Computed values

transition-state theory on HSE06-D3(BJ)//r²SCAN+rVV10 run on OH-terminated α-cristobalite SiO2(101), 4.9 single SiOH/nm², reaction O-AlMeCl* + OH → O-AlCl(OH)* + Me (ligand's substitution by a radical; following O-H* + AlMe2Cl → O-AlMeCl* + CH4; the grafted Al is bonded to one O and one OH of the surface), surface supercell of 1.63 nm² (remark: not checked against measurements; a barrierless path may exist; the saddle may be that of another motion; the surface has already gained unpaired spins) finished: log10 of the rate constant of crossing the barrier in s⁻¹ (from the adsorbed state, 100 °C) = 7.8, log10 of the rate constant of crossing the barrier in s⁻¹ (from the adsorbed state, 200 °C) = 8.5, log10 of the rate constant of crossing the barrier in s⁻¹ (from the adsorbed state, 300 °C) = 8.9, log10 of the rate constant of crossing the barrier in s⁻¹ (from the adsorbed state, 400 °C) = 9.2